Calculated properties

[DFT-PBEsol] Mn2NiPdSb2 (R3m), -1% equibiaxial strain in (0001): net spin moment = 1.33 μ_B/atom